Calculated properties

Crystal	Symmetry	Case	Theory	Result
hexagonal WNbS3Te	P-6m2, No. 187	under uniaxial strain of -1.6% in the [11-20] direction	PBE+D3(BJ)	density of states within about 0.4 eV of the Fermi energy 0.384 states/eV per atom; total energy per atom referenced to zero strain 2.623 meV atom⁻¹; uniaxial tensile stress (negative in compression) -2.630 GPa
tetragonal rutile VO2	-	P21/c before relaxation	DFT (PBE)	density of states within about 0.4 eV of the Fermi energy 0.544 states/eV per atom; spin polarization near the Fermi level 85.24 %; largest local magnetic moment (spin contribution) 0.839 Bohr magnetons; total energy with respect to the I4/mmm structure 13.28 meV atom⁻¹